Computed values

MoSeTe in P-3m1, trigonal, sheet, 2 ML; rev-vdW-DF2; cleaving energy: 0.36 J/m²
trigonal SbI3, sheet, 2 ML; rev-vdW-DF2; cleaving energy: 0.20 J/m²